DFT (r2SCAN) run on vanadium tin iodide (VSn2I6) (space group C2/m) finished: total magnetic moment per atom = 0.33 μB per atom
r2SCAN+D3(BJ) run on ordered Hf0.5Zr0.5S1.5Se0.5 (space group Pm) finished: theoretical minimum direct band gap = 1.261 eV
TM run on chromium phosphide (CrP) (space group Cmcm) finished: N(E) within ~0.2 eV of E_F = 0.913 states/eV per atom, mean Fermi speed = 2.507 10⁵ m/s
SevenNet-0 (machine-learned potential) run on iron arsenide (Fe3As2) (space group P-3m1) finished: wavenumber of the lowest-lying optical phonon at the Brillouin zone centre (negative if imaginary) = 69.43 cm^-1